Computed values

| Crystal | Case | Method | Remark | Bond length d(Br-H) [Å] | Adsorbate–surface Br–Hf bond length [Å] | Donated H-bond length (H···F) [Å] | Perpendicular height above the outermost heavy atom of the adsorbate-free substrate [Å] |
|---|---|---|---|---|---|---|---|
| amorphous HfO2 surface at a coverage of 6.7 F atoms per nm² | Br atom (bonded to H, and to Hf of the surface; donating an H bond to F) of intact adsorbed HBr, adsorbed at a surface density of 0.84 × 10¹⁴ per cm² | r2SCAN+rVV10 | one small patch, and a learned potential made the glass; the surface is metastable, as it has a lower form; at best metastable, as a reacted form is lower; a bond of the surface opens | 1.57 | 2.82 | 1.30 | 0.0 |